First-principles data

At the r²SCAN level, a neutral barium-site vacancy in Ba8Pt5 [#38] (Ba-rich chemical potentials) shows a defect formation energy of 1.38 eV.
At the r2SCAN+rVV10 level, a neutral S vacancy in SbAsS3 [P21/c] (S-rich) shows a defect formation energy of 1.08 eV.
According to r²SCAN, a neutral nitrogen-site vacancy in ScHf2N3 [#164] (N-rich chemical potentials) has a defect formation energy of 3.66 eV.
At the r²SCAN level, a neutral oxygen-site vacancy in Y3InO6 [#1] (O-rich chemical potentials) shows a defect formation energy of 4.99 eV.
At the r2SCAN+rVV10 level, a neutral mercury-site vacancy in AgHg2AlTe4 [#121] (Hg-rich chemical potentials) shows a defect formation energy of 1.30 eV.
According to r²SCAN, a neutral nitrogen-site vacancy in Ca3VN3 [#63] (N-rich chemical potentials) has a defect formation energy of 4.03 eV.
At the r²SCAN level, a neutral bismuth-site vacancy in BiPdTe [#198] (Bi-rich chemical potentials) shows a defect formation energy of 1.61 eV.
According to r²SCAN, a neutral oxygen-site vacancy in CaGe4O9 [#5] (O-rich chemical potentials) has a defect formation energy of 3.56 eV.
According to r²SCAN, a neutral nitrogen-site vacancy in Hf4CuN2 [#63] (N-rich chemical potentials) has a defect formation energy of 4.35 eV.
At the r2SCAN+rVV10 level, a neutral gallium-site vacancy in GaSe2 [#2] (Ga-rich chemical potentials) shows a defect formation energy of 1.68 eV.
According to r²SCAN, a neutral K vacancy in K2AuBi [Cmcm] (K-rich) has a defect formation energy of 1.56 eV.
According to r2SCAN+U, a neutral O vacancy in CrThSbO6 [P-31c] (O-rich) has a defect formation energy of 4.56 eV.
According to r2SCAN+rVV10, a neutral tellurium-site vacancy in PbTb4Te3 [#221] (Te-rich chemical potentials) has a defect formation energy of 4.31 eV.
According to r²SCAN, a neutral Mg vacancy in Mg3RhIn [Cmcm] (Mg-rich) has a defect formation energy of 1.04 eV.
At the r²SCAN level, a neutral S vacancy in Tl3Cu3Ta2S8 [C2] (S-rich) shows a defect formation energy of 3.37 eV.
At the r²SCAN level, a neutral O vacancy in LaZnGeO [P4/nmm] (O-rich) shows a defect formation energy of 4.72 eV.